Simulation summary

an O vacancy with added 2 H near the interface of amorphous Al2O3 on bixbyite In2O3(001), 1.2 Å into the amorphous Al2O3 from interface 1
functional: r²SCAN
remark: one site in one model; a lower structure may be missing; the passivant doesn't stay bonded at the defect; includes a wider rearrangement of the stack; its depth differs with its charge; not checked against measurements
binding energy (positive if bound) relative to 2 free H atoms (Fermi level at the VBM of bixbyite In2O3): 8.77 eV
binding energy (positive if bound) relative to 2 free H atoms (Fermi level at mid-gap of bixbyite In2O3): 7.10 eV
binding energy (positive if bound) relative to 2 free H atoms (Fermi level at the CBM of bixbyite In2O3): 5.43 eV

O vacancy decorated with 2 H atoms near the amorphous HfO₂/amorphous In₂O₃ interface, 2.0 Å into the a-HfO₂ from interface 1
functional: HSE06
remark: one site in one model; a lower structure may be missing; not checked against measurements
binding energy (positive if bound) relative to 2 free H atoms (charge +2 before and after): 5.20 eV

O vacancy decorated with 2 H atoms near the amorphous Al₂O₃/amorphous InGaZnO₄ interface, 1.5 Å into the a-InGaZnO₄ from interface 1
functional: HSE06
remark: one site in one model; a nearby site is lower; a lower state of another sort isn't counted; a lower structure may be missing; the passivant doesn't stay bonded at the defect; includes a wider rearrangement of the stack; not checked against measurements
binding energy (positive if bound) relative to 2 free H atoms (Fermi level at the VBM of amorphous InGaZnO4): 10.81 eV
binding energy (positive if bound) relative to 2 free H atoms (Fermi level at mid-gap of amorphous InGaZnO4): 8.18 eV

O vacancy decorated with 2 H atoms near the amorphous Al₂O₃/amorphous InGaZn₄O₇ interface, 5.2 Å into the a-Al₂O₃ from interface 1
functional: HSE06
remark: one site in one model; a nearby site is lower; a lower state of another sort isn't counted; includes a wider rearrangement of the stack; a lower structure may be missing; the passivant doesn't stay bonded at the defect; an unsure charge correction; not checked against measurements
binding energy (positive if bound) relative to 2 free H atoms (Fermi level at the VBM of amorphous InGaZn4O7): 9.30 eV
binding energy (positive if bound) relative to 2 free H atoms (Fermi level at mid-gap of amorphous InGaZn4O7): 6.83 eV

an O vacancy with added 2 H near the interface of amorphous SiO2 on amorphous InGaZnO4 (model 2), 0.5 Å into the amorphous InGaZnO4 from interface 2
functional: HSE06
remark: one site in one model; the defect moves or rebonds away from this site; a lower structure may be missing; a nearby site is lower; a lower state of another sort isn't counted; not checked against measurements
binding energy (positive if bound) relative to 2 free H atoms (charge +2 before and after): 4.64 eV
binding energy (positive if bound) relative to 2 free H atoms (Fermi level at the CBM of amorphous InGaZnO4): 4.64 eV

a Ga vacancy with added 2 H near the interface of amorphous HfO2 on amorphous InGa3Zn2O8, 3.0 Å into the amorphous InGa3Zn2O8 from interface 1
functional: r²SCAN
remark: one site in one model; the defect moves or rebonds away from this site; includes a wider rearrangement of the stack; the passivant doesn't stay bonded at the defect; an unsure charge correction; not checked against measurements
binding energy (positive if bound) relative to 2 free H atoms (charge +2 before and after): 9.87 eV
binding energy (positive if bound) relative to 2 free H atoms (charge +1 before and after): 8.94 eV
binding energy (positive if bound) relative to 2 free H atoms (Fermi level at the VBM of amorphous InGa3Zn2O8): 9.87 eV

O vacancy decorated with 2 H atoms near the amorphous Al₂O₃/amorphous In₃GaZn₂O₈ interface, 2.6 Å into the a-In₃GaZn₂O₈ from interface 1
functional: HISS
remark: one site in one model; the defect moves or rebonds away from this site; a lower structure may be missing; the passivant doesn't stay bonded at the defect; an unsure charge correction; not checked against measurements
binding energy (positive if bound) relative to 2 free H atoms (Fermi level at the VBM of amorphous In3GaZn2O8): 11.15 eV
binding energy (positive if bound) relative to 2 free H atoms (Fermi level at mid-gap of amorphous In3GaZn2O8): 7.96 eV

O vacancy decorated with 2 H atoms near the amorphous HfO₂/amorphous InGaZn₄O₇ interface, 2.7 Å into the a-InGaZn₄O₇ from interface 1
functional: r²SCAN
remark: one site in one model; includes a wider rearrangement of the stack; a lower structure may be missing; the passivant doesn't stay bonded at the defect; not checked against measurements
binding energy (positive if bound) relative to 2 free H atoms (Fermi level at the VBM of amorphous InGaZn4O7): 9.00 eV
binding energy (positive if bound) relative to 2 free H atoms (Fermi level at mid-gap of amorphous InGaZn4O7): 7.68 eV
binding energy (positive if bound) relative to 2 free H atoms (Fermi level at the CBM of amorphous InGaZn4O7): 6.35 eV

Si vacancy with added 2 H near the interface of SiO2 on 4H-SiC(11-20), 2.3 Å deep in the 4H-SiC, measured from interface 1
functional: HISS
remark: one site in one model; not checked against measurements
binding energy (positive if bound) relative to 2 free H atoms (charge -2 before and after): 8.60 eV
binding energy (positive if bound) relative to 2 free H atoms (Fermi level at the CBM of 4H-SiC): 8.54 eV

an O vacancy with added 2 H near the interface of amorphous Al2O3 on amorphous InGa3Zn2O8, 0.7 Å into the amorphous Al2O3 from interface 1
functional: HSE06
remark: one site in one model; includes a wider rearrangement of the stack; not checked against measurements
binding energy (positive if bound) relative to 2 free H atoms (charge +1 before and after): 3.88 eV
binding energy (positive if bound) relative to 2 free H atoms (charge 0 before and after): 5.72 eV